[r2SCAN+rVV10//rev-vdW-DF2] reaction Al(CH3CH(CH2)CH3)3(g) + IrH(PF3)4(g) → IrAl(s) + 3 CH3C(CH2)CH3(g) + 4 PF3(g) + 2 H2(g) (remark: this method missed its lab check, putting depositions too far uphill): electronic reaction energy ΔE_r = 3.34 eV, free energy of reaction, ΔG_r, at 200 °C and a partial pressure of 1 bar for each gas = -2.38 eV, free energy of reaction, ΔG_r, at 300 °C and a partial pressure of 1 bar for each gas = -3.43 eV, free energy of reaction, ΔG_r, at 400 °C and a partial pressure of 1 bar for each gas = -4.46 eV
[RPBE//rev-vdW-DF2] reaction 58 TiAl(s) + Ti(CH3CH(CH3)O)4(g) → 29 TiAl2(s) + 14 TiH2(s) + 12 TiC(s) + 4 TiO(s) (remark: this method missed its lab check, putting depositions too far uphill): electronic reaction energy ΔE_r = -27.07 eV, free energy of reaction, ΔG_r, at 200 °C and a partial pressure of 1 bar for each gas = -25.35 eV, free energy of reaction, ΔG_r, at 300 °C and a partial pressure of 1 bar for each gas = -24.49 eV, free energy of reaction, ΔG_r, at 400 °C and a partial pressure of 1 bar for each gas = -23.67 eV
[r2SCAN+rVV10//rev-vdW-DF2] reaction Pt(CH3)3Cp(g) + SiH2I2(g) → PtSi(s) + CpH(g) + 3/2 C2H4(g) + H2(g) + 2 HI(g) (remark: this method missed its lab check, putting depositions too far uphill): electronic reaction energy ΔE_r = 0.28 eV, free energy of reaction, ΔG_r, at 200 °C and a partial pressure of 1 bar for each gas = -2.15 eV, free energy of reaction, ΔG_r, at 300 °C and a partial pressure of 1 bar for each gas = -2.58 eV, free energy of reaction, ΔG_r, at 400 °C and a partial pressure of 1 bar for each gas = -3.00 eV
[RPBE//rev-vdW-DF2] reaction 2 Ni(CO)4(g) + 1/2 Si2H6(g) → Ni2Si(s) + 8 CO(g) + 3/2 H2(g) (remark: this method missed its lab check, putting depositions too far uphill): electronic reaction energy ΔE_r = 3.69 eV, free energy of reaction, ΔG_r, at 200 °C and a partial pressure of 1 bar for each gas = -1.13 eV, free energy of reaction, ΔG_r, at 300 °C and a partial pressure of 1 bar for each gas = -2.05 eV, free energy of reaction, ΔG_r, at 400 °C and a partial pressure of 1 bar for each gas = -2.95 eV
[RPBE//rev-vdW-DF2] reaction Al(CH3CH(CH2)CH3)3(g) + Rh(CH2CHCH2)3(g) → RhAl(s) + 3 CH3C(CH2)CH3(g) + 3 CH2CCH2(g) + 3 H2(g) (remark: this method missed its lab check, putting depositions too far uphill): electronic reaction energy ΔE_r = 2.28 eV, free energy of reaction, ΔG_r, at 200 °C and a partial pressure of 1 bar for each gas = -3.73 eV, free energy of reaction, ΔG_r, at 300 °C and a partial pressure of 1 bar for each gas = -4.79 eV, free energy of reaction, ΔG_r, at 400 °C and a partial pressure of 1 bar for each gas = -5.84 eV
[r2SCAN+rVV10//rev-vdW-DF2] reaction Rh(MeCp)(chd)(g) → Rh(s) + cyclo[C(CH2)CHCHCHCH](g) + C6H6(g) + 3/2 H2(g), chd: 1,3-cyclohexadiene (remark: this method missed its lab check, putting depositions too far uphill): electronic reaction energy ΔE_r = 1.43 eV, free energy of reaction, ΔG_r, at 200 °C and a partial pressure of 1 bar for each gas = -0.63 eV, free energy of reaction, ΔG_r, at 300 °C and a partial pressure of 1 bar for each gas = -0.98 eV, free energy of reaction, ΔG_r, at 400 °C and a partial pressure of 1 bar for each gas = -1.34 eV
[rev-vdW-DF2] reaction Ru(tmm)(CO)3(g) + 1/2 Si2H6(g) → RuSi(s) + 2 C2H4(g) + 3 CO(g) + 1/2 H2(g), tmm: trimethylenemethane (remark: this method missed its lab check, putting depositions too far uphill): electronic reaction energy ΔE_r = 1.25 eV, free energy of reaction, ΔG_r, at 200 °C and a partial pressure of 1 bar for each gas = -1.63 eV, free energy of reaction, ΔG_r, at 300 °C and a partial pressure of 1 bar for each gas = -2.21 eV, free energy of reaction, ΔG_r, at 400 °C and a partial pressure of 1 bar for each gas = -2.77 eV
[RPBE//rev-vdW-DF2] reaction 3 NiCp2(g) + 2 SiCl4(g) + 7 H2(g) → Ni3Si2(s) + 6 CpH(g) + 8 HCl(g) (remark: this method missed its lab check, putting depositions too far uphill): electronic reaction energy ΔE_r = 0.19 eV, free energy of reaction, ΔG_r, at 200 °C and a partial pressure of 1 bar for each gas = -1.39 eV, free energy of reaction, ΔG_r, at 300 °C and a partial pressure of 1 bar for each gas = -1.80 eV, free energy of reaction, ΔG_r, at 400 °C and a partial pressure of 1 bar for each gas = -2.19 eV
[RPBE//rev-vdW-DF2] reaction 16/3 RuAl(s) + [RuCl2(CO)3]2(g) → 2 Al2O3(s) + 22/3 Ru(s) + 6 C(s) + 2/3 [AlCl3]2(g) (remark: this method missed its lab check, putting depositions too far uphill): electronic reaction energy ΔE_r = -14.54 eV, free energy of reaction, ΔG_r, at 200 °C and a partial pressure of 1 bar for each gas = -12.85 eV, free energy of reaction, ΔG_r, at 300 °C and a partial pressure of 1 bar for each gas = -12.51 eV, free energy of reaction, ΔG_r, at 400 °C and a partial pressure of 1 bar for each gas = -12.15 eV
[r2SCAN+rVV10//rev-vdW-DF2] overall reaction MoCl5(g) + (13/4) SiH2I2(g) = MoSi2(s) + (5/4) SiCl4(g) + (13/2) HI(g) (remark: this method missed its lab check, putting depositions too far uphill): electronic reaction energy ΔE_r = -0.66 eV, free energy of reaction, ΔG_r, at 200 °C and a partial pressure of 1 bar for each gas = -2.63 eV, free energy of reaction, ΔG_r, at 300 °C and a partial pressure of 1 bar for each gas = -2.98 eV, free energy of reaction, ΔG_r, at 400 °C and a partial pressure of 1 bar for each gas = -3.34 eV
[RPBE//rev-vdW-DF2] reaction Ir(C2H4)2Cp(g) + 1/4 CH3OH(g) → Ir(s) + CpH(g) + 2 C2H4(g) + 1/4 CO(g) (remark: this method missed its lab check, putting depositions too far uphill): electronic reaction energy ΔE_r = 0.02 eV, free energy of reaction, ΔG_r, at 200 °C and a partial pressure of 1 bar for each gas = -1.64 eV, free energy of reaction, ΔG_r, at 300 °C and a partial pressure of 1 bar for each gas = -1.96 eV, free energy of reaction, ΔG_r, at 400 °C and a partial pressure of 1 bar for each gas = -2.27 eV
[r2SCAN+rVV10//rev-vdW-DF2] reaction 3 IrF6(g) + 19/2 SiH3N(CH3)2(g) → Ir3Si5(s) + 9/2 SiF4(g) + 19/2 HN(CH3)2(g) + 19/2 H2(g) (remark: this method missed its lab check, putting depositions too far uphill): electronic reaction energy ΔE_r = -46.31 eV, free energy of reaction, ΔG_r, at 200 °C and a partial pressure of 1 bar for each gas = -51.61 eV, free energy of reaction, ΔG_r, at 300 °C and a partial pressure of 1 bar for each gas = -52.76 eV, free energy of reaction, ΔG_r, at 400 °C and a partial pressure of 1 bar for each gas = -53.92 eV
[optB88-vdW//rev-vdW-DF2] the reaction NiCp(NO)(g) + 4 Al(CH3)3(g) → NiAl3(s) + AlCp(g) + HCN(g) + CO(g) + 5/2 H2(g) + 10 CH3(g) (remark: this method missed its lab check, putting depositions too far uphill): electronic reaction energy ΔE_r = 18.29 eV, free energy of reaction, ΔG_r, at 200 °C and a partial pressure of 1 bar for each gas = 10.53 eV, free energy of reaction, ΔG_r, at 300 °C and a partial pressure of 1 bar for each gas = 9.19 eV, free energy of reaction, ΔG_r, at 400 °C and a partial pressure of 1 bar for each gas = 7.87 eV
[optB88-vdW//rev-vdW-DF2] reaction 2 TaI5(g) + 11 Al(CH3)3(g) → Ta2Al(s) + 10 Al(CH3)2I(g) + 13 CH3(g) (remark: this method missed its lab check, putting depositions too far uphill): electronic reaction energy ΔE_r = 18.70 eV, free energy of reaction, ΔG_r, at 200 °C and a partial pressure of 1 bar for each gas = 10.70 eV, free energy of reaction, ΔG_r, at 300 °C and a partial pressure of 1 bar for each gas = 9.26 eV, free energy of reaction, ΔG_r, at 400 °C and a partial pressure of 1 bar for each gas = 7.83 eV
[RPBE//rev-vdW-DF2] reaction Ru(acac)2(CO)2(g) + 18 N2O(g) → Ru(s) + 12 CO2(g) + 7 H2(g) + 18 N2(g), acac: acetylacetonate (remark: this method missed its lab check, putting depositions too far uphill): electronic reaction energy ΔE_r = -41.83 eV, free energy of reaction, ΔG_r, at 200 °C and a partial pressure of 1 bar for each gas = -55.77 eV, free energy of reaction, ΔG_r, at 300 °C and a partial pressure of 1 bar for each gas = -58.22 eV, free energy of reaction, ΔG_r, at 400 °C and a partial pressure of 1 bar for each gas = -60.71 eV
[rev-vdW-DF2] reaction 4 RuSi(s) + Ru(Me-amd)2(CO)2(g) → Si3N4(s) + SiO2(s) + 5 Ru(s) + 11/2 C(s) + 9/2 CH4(g), Me-amd: N,N'-dimethylacetamidinate (remark: this method missed its lab check, putting depositions too far uphill): electronic reaction energy ΔE_r = -11.86 eV, free energy of reaction, ΔG_r, at 200 °C and a partial pressure of 1 bar for each gas = -13.15 eV, free energy of reaction, ΔG_r, at 300 °C and a partial pressure of 1 bar for each gas = -13.35 eV, free energy of reaction, ΔG_r, at 400 °C and a partial pressure of 1 bar for each gas = -13.54 eV